Ti2CrN3 in Immm | DFT-PBE | lattice parameter a: 2.986 Å | unit-cell parameter b: 4.219 Å | cell parameter along the c axis: 8.885 Å | ρ: 5.631 g cm⁻³ | average nearest-neighbor distance: 2.079 Å | smallest interatomic separation: 2.070 Å
TaNbW3 in I4mm, no. 107 | DFT-PBE | lattice parameter a: 3.225 Å | cell parameter along the c axis: 16.19 Å | ρ: 16.27 g cm⁻³ | average nearest-neighbor distance: 2.775 Å | smallest interatomic separation: 2.747 Å
SiTe2 in I-42d, no. 122 | DFT-PBEsol | lattice parameter a: 6.265 Å | cell parameter along the c axis: 9.826 Å | ρ: 4.879 g cm⁻³ | average nearest-neighbor distance: 2.523 Å | smallest interatomic separation: 2.523 Å; vs experiment: SiTe2 (CdI2 type, P-3m1): density 4.39 g/cm³ (pycnometry)
D019 Fe3Sn in P63/mmc, no. 194, Zn_{Sn}, doped with 25% zinc | DFT-PBE | lattice parameter a: 5.394 Å | cell parameter along the c axis: 4.304 Å | ⟨d⟩ from the doped site to its 12 NNs: 2.692 Å | relative change in volume per atom: -3.905 %
rutile VO2, Cl_{O}, on 1 of 16 sublattice sites | DFT-PBEsol | lattice parameter a: 4.606 Å | cell parameter along the c axis: 2.849 Å | ⟨d⟩ from the doped site to its 3 NNs: 2.333 Å | relative change in volume per atom: 4.456 %
Pd in Fm-3m, no. 225 | DFT-r2SCAN | lattice parameter a: 3.914 Å; vs experiment: a = 3.89 Å (cubic)
In2Al3As4Sb in Cm, no. 8, Se_{As} (site 4 of 4), on 1 of 12 sublattice sites | DFT-PBE | lattice parameter a: 7.406 Å | unit-cell parameter b: 4.270 Å | cell parameter along the c axis: 17.50 Å | ⟨d⟩ from the doped site to its 4 NNs: 2.649 Å | relative change in volume per atom: 0.939 %
diamond (C) | DFT-PBEsol | lattice parameter a: 3.554 Å | ρ: 3.555 g cm⁻³ | average nearest-neighbor distance: 1.539 Å | mean bond length at the C site for 4-fold coordination: 1.539 Å; vs experiment: a = 3.567 Å (diamond, natural diamond), density 3515 kg/m³ (diamond, CVD diamond)
Li2CdSiGe2 in R3m, no. 160, Zn_{Li} (site 2 of 2), on 1 of 8 sublattice sites | DFT-PBE | lattice parameter a: 4.378 Å | cell parameter along the c axis: 21.21 Å | ⟨d⟩ from the doped site to its 10 NNs: 2.954 Å | relative change in volume per atom: 1.258 %
Ga3AlO6 in R3 | DFT-PBE | lattice parameter a: 5.001 Å | cell parameter along the c axis: 13.50 Å | ρ: 5.659 g cm⁻³ | average nearest-neighbor distance: 1.927 Å | mean bond length at the Ga site for 6-fold coordination: 2.029 Å
Sr4Te3S in Pm-3m, no. 221, K_{Sr} (next to 6 Te), on 1 of 16 sublattice sites | DFT-r2SCAN | lattice parameter a: 6.575 Å | ⟨d⟩ from the doped site to its 6 NNs: 3.346 Å | relative change in volume per atom: 0.363 %
Ta3TiC4 in Pm-3m, no. 221, P_{C} (next to 6 Ta), on 1 of 16 sublattice sites | DFT-r2SCAN | lattice parameter a: 4.480 Å | ⟨d⟩ from the doped site to its 6 NNs: 2.399 Å | relative change in volume per atom: 3.242 %
Ti3Sb in Pm-3n, no. 223, Pb_{Sb}, on 1 of 8 sublattice sites | DFT-PBE | lattice parameter a: 5.229 Å | ⟨d⟩ from the doped site to its 12 NNs: 2.974 Å | relative change in volume per atom: 0.617 %
HfTiO4 in P21/m | DFT-PBEsol | lattice parameter a: 6.175 Å | unit-cell parameter b: 3.849 Å | cell parameter along the c axis: 9.274 Å
InAlNSb in R3m, no. 160, Se_{Sb}, on 1 of 7 sublattice sites | DFT-r2SCAN | lattice parameter a: 3.923 Å | cell parameter along the c axis: 19.30 Å | ⟨d⟩ from the doped site to its 4 NNs: 2.566 Å | relative change in volume per atom: -1.018 %
GaAl2Sb3 in P3m1, no. 156, Si_{Sb} (next to 1 Al and 3 Ga), on 1 of 12 sublattice sites | DFT-r2SCAN | lattice parameter a: 4.321 Å | cell parameter along the c axis: 10.65 Å | ⟨d⟩ from the doped site to its 4 NNs: 2.452 Å | relative change in volume per atom: -2.173 %